Calculated properties

the reaction Al(CH3CH(CH2)CH3)Cl* → Al(CH3CH(CH2)CH3)* + Cl* on Al/Rh-terminated RhAl(110); harmonic transition-state theory on r2SCAN+rVV10//rev-vdW-DF2 (remark: the same calculation in rev-vdW-DF2 missed its lab check on barriers); log10 of the forward rate constant in s⁻¹ (200 °C) 11.9; log10 of the forward rate constant in s⁻¹ (300 °C) 12.0; log10 of the forward rate constant in s⁻¹ (400 °C) 12.1; log10 of the backward rate constant in s⁻¹ (300 °C, per site at unit coverages) 10.9
Mo (bcc) sigma-5 (210)[001] symmetric tilt boundary containing Re, segregation site: most open Mo, boundary area per solute atom = 0.89 nm²; r²SCAN (remark: this method missed its lab check); segregation energy from a substitutional site in bulk Mo (negative if bound) 0.07 eV
adsorbed SiH3F on Si/Ti-terminated Ti5Si3(0001); r2SCAN+rVV10//rev-vdW-DF2 (remark: the same calculation in rev-vdW-DF2 missed its lab check; run without spin, with rev-vdW-DF2's change with spin added; the program warned about an electronic state); adsorption energy (negative if bound) -2.73 eV; formation energy (against HF(g), SiH4(g) and H2(g)) -3.88 eV
rock salt AlN with Zn on 25% of the cation sites and V on 12.5% of the cation sites, stress-free, one quasi-random Al30Zn12V6N48 cell; r²SCAN (remark: not checked against measurements); lattice constant a 4.135 Å